Computed values

With SevenNet-l3i5 (machine-learned potential), we obtain for cubic nickel disilicide (NiSi₂) (Fm3̄m) a lowest optical phonon at the zone centre (negative if imaginary) of 262.9 cm⁻¹.